DFT results

BaIn4 (#139) by r2SCAN => volume 30 Å³/atom
Sr3Fe2RuO9 (#123) by r²SCAN+U => B_0 162 GPa
CaFe2(HPO4)(PO4)2 (#14) by r²SCAN+U => hole mass along an axis tilted 6° from [10−1] 3.2 m0, hole mass along an axis tilted 20° from [101] 12 m0
KReF6 (#166) by r2SCAN => EFG tensor eigenvalue V_zz for K 1.41 ×10²¹ V/m², EFG asymmetry (K) 0.25, magnitude of C_Q(K) 2.05 MHz, K NQR frequency ν_NQR (highest line) 1.04 MHz, EFG tensor eigenvalue V_zz for Re 32.3 ×10²¹ V/m², EFG asymmetry (Re) 0.66
Er2Mn2O7 (Fd-3m) by r²SCAN+U => electron band mass 1.00 m0
Fe4Te3Se (#5) by r²SCAN+rVV10 => energy above the convex hull 6 meV atom⁻¹, cohesive energy (E_coh) 3.91 eV/atom, density 5.87 g/cm3, heat of formation with spin-orbit effects included -0.163 eV/atom
CeNiSn2 (#63) by r2SCAN => worst-axis ρ_0λ 23.0 ×10⁻¹⁶ Ω m²
Tl4USe5 (#87) by r²SCAN+rVV10 shifted to the HSE06 gap => ordinary-ray index of refraction at a wavelength of 589 nm 3.79, refractive index n in the crystallographic c direction at λ = 589 nm 3.90